Calculations on Cs2ZnSnTeSe3 (Cm) with hybrid DFT (HSE06) yield a unit-cell edge length a of 7.077 Å, a cell length b of 12.83 Å, a c lattice constant of 7.083 Å, a theoretical density of 4.833 g/cc, a ⟨dNN⟩ of 2.820 Å and a β (conventional cell) of 119.5 °.
Calculations on Cs4RbCuO2Se (P4/mmm) with hybrid DFT (HSE06) yield a volume per atom of 35.7 A^3/atom.
Calculations on CaAu4In2 (I4/mmm) with N12 yield a calculated Eg of 0.00 eV.
With DFT (r2SCAN), we obtain for CrTi2NbN4 (R3m) a magnetization M of 0.28 μB per atom.
With DFT (r2SCAN), we obtain for cadmium aluminum oxide (P21/m) (biaxially strained by -1% in the (001) plane) a calculated Eg of 3.10 eV.
Calculations on NbPdSi (Pnma) (+1% uniaxial strain along [100]) with HISS yield a calculated Eg of 0.00 eV.
With DFT (PBEsol), we obtain for IrCo3Ni (Imm2) a volume per atom of 11.2 A^3/atom.
With DFT (r2SCAN), we obtain for TlPbGeO3F (P-6m2) an E_f of -1.40 eV atom⁻¹.